Calculated properties

We ran r²SCAN+rVV10 on the band of the Si-H stretch of SiH2 bonded to Ge and Si (2 modes per cell) at the reacting site after the step Si2H6(g) → Si2H5* + H* (at two bonded surface atoms (bare Ge and bare Ge)) on otherwise hydrogen-terminated Si(110) surface (1.3 nm² surface cell) (remark: the product may have lower forms) and found that its harmonic band position averaged over modes with intensities as weights is 2176 cm⁻¹, its anharmonicity-corrected wavenumber (Morse model) is 2098 cm⁻¹ and its harmonic band position after H → D exchange is 1564 cm⁻¹.

When the B_Si–P_Si pair in α-quartz silica in P3221, #154 (charge 0, C1 symmetry, local vibrational mode: the 3rd highest of 6, mainly a stretch of O-P) is calculated with HSE06 at r²SCAN's lattice (remark: its lab check passed, but had no case like this), the harmonic frequency is 1321 cm⁻¹.